Calculated properties

tetragonal AlInCuLiTe4 [I-4], ε = +3% along [110], all other strain components zero; r2SCAN; softest optical mode frequency at q = 0 (negative if unstable): 52.51 cm-1; average ε∞: 7.763; n∞ (orientational average): 2.786
tetragonal MgPb4TeSe4 [I4/m]; r2SCAN+SOC (remark: doubtful: it includes the strain energy of another functional's geometry); enthalpy of formation: -0.67 eV/atom